AsGa5Sb4 [I-4], under biaxial strain of +1.5% in the (110) plane, other dimensions fixed by hybrid DFT (HSE06) -> computed smallest direct gap 0.494 eV, E(ε) − E(0) 4.592 meV/atom, mean in-plane stress (negative in compression) 1.903 GPa [experiment: unstrained GaAs0.2Sb0.8 (alloy, F-43m): band gap 0.68 eV (polycrystal, 300 K, optical)]
AgI6Na [P-1] by DFT-PBEsol -> conduction-band effective mass 0.79 m_0
GeMnO2 [Cmc21], under biaxial strain of +2% in the (010) plane, other dimensions fixed by LDA+U -> net magnetic moment μ 0.00 Bohr magnetons per atom
W2MoSe6 [P-6m2], +0.75% biaxial strain in the (0001) plane by SCAN -> harmonic mean of the directional hole effective masses 0.940 m_0
CuF6LiNa [P-31m] by N12 -> DOS within ~0.4 eV of EF 0.828 states/eV per atom, spin polarization ratio near the Fermi energy -26.52 %, maximum atom-resolved spin moment 0.945 μ_B
Ba2O9Ru3Sr [R-3m] by v2-sregTM -> computed electronic band gap 0.00 eV
O8Se3Te [Pm], -1% uniaxial deformation along [010] by DD-r2SCANH -> computed electronic band gap 5.62 eV
Fe5Sn [P-3m1] by WC -> net magnetic moment μ 1.83 Bohr magnetons per atom
AuLa2LiO2S2 [P-4m2] by MACE-MPA-0+D3(BJ) (machine-learned potential) -> volume per atom 17.3 Å³/atom
monoclinic cobalt monogermanide [C2/m] by DFT (r2SCAN) -> d_min(Co–any atom) 2.346 Å
Y2ZrN3 [P-3m1] by MACE-MPA-0 (machine-learned potential) -> shear modulus (VRH average) 131.3 GPa, polycrystalline Young's modulus (Hill) 318.8 GPa, single-crystal elastic constant C11 360.0 GPa, single-crystal elastic constant C12 95.29 GPa, single-crystal elastic constant C13 100.2 GPa, single-crystal elastic constant C33 363.9 GPa
Cd2Hg3S6Zn [Cm], at 4 GPa by hybrid DFT (HSE06) -> computed electronic band gap 1.39 eV